Simulation summary

[vdW-DF3-opt2] TlHF2 [R-3m], -0.5% uniaxial strain parallel to [0001]: mean atomic volume = 19.5 Å^3/atom
[PET-OMAD-S (machine-learned potential)] Cd2HgSeTe2 [P3m1] (remark: without LO-TO splitting): maximum zone-center phonon frequency (no LO-TO splitting) = 165 cm-1